First-principles data

At the r2SCAN+U level, Ba2Co(PO4)2 (space group P21/c, #14) shows a volumetric mass density of 4.54 g/cc. At the r2SCAN+rVV10 level, Sr4GeS5 (space group I4, #79) shows a volumetric mass density of 3.69 g/cc. According to r2SCAN+rVV10, GeCl2 (space group C2/c, #15) (remark: elastically unstable) has a volumetric mass density of 3.02 g/cc. According to DFT (r2SCAN), Mn3Fe3Ge2 (space group P-6m2, #187) has a volumetric mass density of 7.62 g/cc. According to DFT (r2SCAN), Ti2(PO4)2(SeO4) (space group Cc, #9) has a volumetric mass density of 3.03 g/cc. At the DFT (r2SCAN) level, CaLa8Ru4 (space group C2/m, #12) shows a volumetric mass density of 6.14 g/cc. At the DFT (r2SCAN) level, Y3Ga4Al4 (space group Immm, #71) shows a volumetric mass density of 4.97 g/cc. At the r2SCAN+rVV10 level, AgInSeS (space group I212121) shows a volumetric mass density of 5.37 g/cc. At the r2SCAN+U level, Bi2MgNiO6 (space group P21/c) shows a volumetric mass density of 8.41 g/cc. According to r2SCAN+U, SrNi2(AsO4)2·2H2O (space group C2/m) has a volumetric mass density of 4.41 g/cc. According to DFT (r2SCAN), CuSbBO5 (space group C2/c) has a volumetric mass density of 5.50 g/cc. According to DFT (r2SCAN), Ag2Zn9Al (space group P4/mmm, #123) (remark: elastically unstable) has a volumetric mass density of 7.75 g/cc. At the DFT (r2SCAN) level, Sr3La4O9 (space group R3) shows a volumetric mass density of 5.37 g/cc. At the DFT (r2SCAN) level, Ba4InSn (space group C2/c, #15) shows a volumetric mass density of 4.36 g/cc. At the r2SCAN+U level, Sr2Cu2CoAlO7 (space group Ima2, #46) shows a volumetric mass density of 5.22 g/cc. At the DFT (r2SCAN) level, Ba2Pt4Zn3Ge (space group P-4m2) (remark: elastically unstable) shows a volumetric mass density of 10.6 g/cc. According to DFT (r2SCAN), Ba2LaNbO6 (space group I4/m, #87) has a volumetric mass density of 6.19 g/cc. At the DFT (r2SCAN) level, LaNi2BiAs (space group P4/nmm, #129) shows a volumetric mass density of 9.17 g/cc. According to DFT (r2SCAN), Ir2CuGa2 (space group P4/mbm, #127) (remark: elastically unstable) has a volumetric mass density of 13.4 g/cc. According to r2SCAN+U, BiCoF5 (space group C2/c, #15) has a volumetric mass density of 5.51 g/cc. At the DFT (r2SCAN) level, GaMo4Se8 (space group F-43m) shows a volumetric mass density of 6.69 g/cc. According to r2SCAN+rVV10, β-ammonium carbamate (NH4CH2O2N) (remark: elastically unstable) has a volumetric mass density of 1.54 g/cc. As measured, Sr2P2O7 (α, Pna21) has a density of 3.65 g/cm³ (X-ray). According to DFT (r2SCAN), Sr2P2O7 (space group C2/m, #12) (remark: elastically unstable) has a volumetric mass density of 3.58 g/cc. According to DFT (r2SCAN), Bi5Ge2O12 (space group C2/m, #12) has a volumetric mass density of 8.68 g/cc.